{"formula": "the reaction cyclo[C(CH2CH3)(SiH3)CHCHCHCH]* → (EtCp)* + SiH3* on Ni/Si-terminated NiSi(010) (axes b < a < c)", "xc": "rev-vdW-DF2", "remark": "not checked against measurements; a pose with a barely broken bond is lower", "reaction energy relative to isolated adsorbed species, without coadsorbate interactions [eV]": -0.20}
{"formula": "CH3NH* → CH3N* + H* on Al/Cu-terminated θ-CuAl2(101)", "xc": "rev-vdW-DF2", "remark": "not checked against measurements", "reaction energy relative to isolated adsorbed species, without coadsorbate interactions [eV]": 0.04}